Simulation summary

r2SCAN run on interstitial C atom at the 48.9° asymmetric Σ51 grain boundary (1 -4 0)/(-10 -2 7) of bcc Mo, site ranked 24 of 123 by stability with a machine-learned interatomic potential (1 = most stable), 0.81 solute atoms/nm² finished: nearest-neighbor C-Mo distance (shortest) = 2.05 angstrom, net atomic charge of the C solute from Bader analysis = -1.50 e, Voronoi volume of the C solute = 10.3 Å^3